DFT results

formula, system, method, remark, result
neutral Y atom interacting with a neutral Nb atom in vacuum, lowest-energy spin-unrestricted solution found, scalar-relativistic CCSD(T), unlike r2SCAN's, number of excess majority-spin electrons at a distance of 0.3 Å 2; number of excess majority-spin electrons at a distance of 1.3 Å 2; number of excess majority-spin electrons at a distance of 1.4 Å 2; number of excess majority-spin electrons at a distance of 1.5 Å 2; number of excess majority-spin electrons at a distance of 1.6 Å 2
neutral H atom interacting with a neutral La atom in vacuum, lowest-energy spin-unrestricted solution found, scalar-relativistic MP2, "less sure, as one determinant describes the pair poorly; unlike r2SCAN's", number of excess majority-spin electrons at a distance of 0.125 Å 0.00
neutral He atom interacting with a neutral Os atom in vacuum, lowest-energy spin-unrestricted solution found, scalar-relativistic r2SCAN, -, number of excess majority-spin electrons at a distance of 1.3 Å 2; number of excess majority-spin electrons at a distance of 1.4 Å 2; number of excess majority-spin electrons at a distance of 1.8 Å 4; number of excess majority-spin electrons at a distance of 2 Å 4; number of excess majority-spin electrons at a distance of 2.2 Å 4; number of excess majority-spin electrons at a distance of 2.4 Å 4
neutral Ar atom interacting with a neutral Fe atom in vacuum, lowest-energy spin-unrestricted solution found, scalar-relativistic r2SCAN, -, number of excess majority-spin electrons at a distance of 1.1 Å 2; number of excess majority-spin electrons at a distance of 1.2 Å 2; number of excess majority-spin electrons at a distance of 1.3 Å 2; number of excess majority-spin electrons at a distance of 1.4 Å 2; number of excess majority-spin electrons at a distance of 1.5 Å 2; number of excess majority-spin electrons at a distance of 1.8 Å 4
neutral Ar atom interacting with a neutral Sc atom in vacuum, lowest-energy spin-unrestricted solution found, scalar-relativistic r2SCAN, -, number of excess majority-spin electrons at a distance of 2 Å 1
an isolated pair of neutral He and Cu atoms, "lowest electronic state found, spin-unrestricted", scalar-relativistic r2SCAN, -, number of excess majority-spin electrons at a distance of 0.25 Å 1; number of excess majority-spin electrons at a distance of 0.3 Å 1; number of excess majority-spin electrons at a distance of 0.35 Å 1; number of excess majority-spin electrons at a distance of 0.4 Å 1; number of excess majority-spin electrons at a distance of 0.45 Å 1; number of excess majority-spin electrons at a distance of 0.5 Å 1
neutral Sr atom interacting with a neutral Pb atom in vacuum, lowest-energy spin-unrestricted solution found, scalar-relativistic r2SCAN, -, number of excess majority-spin electrons at a distance of 1.5 Å 0.00; number of excess majority-spin electrons at a distance of 1.6 Å 0.00; number of excess majority-spin electrons at a distance of 1.8 Å 0.00; number of excess majority-spin electrons at a distance of 2 Å 0.00; number of excess majority-spin electrons at a distance of 2.2 Å 2
neutral Se atom interacting with a neutral Ag atom in vacuum, lowest-energy spin-unrestricted solution found, scalar-relativistic r2SCAN, -, number of excess majority-spin electrons at a distance of 0.3 Å 1; number of excess majority-spin electrons at a distance of 0.4 Å 1; number of excess majority-spin electrons at a distance of 0.45 Å 1; number of excess majority-spin electrons at a distance of 0.5 Å 1; number of excess majority-spin electrons at a distance of 0.6 Å 1; number of excess majority-spin electrons at a distance of 0.7 Å 1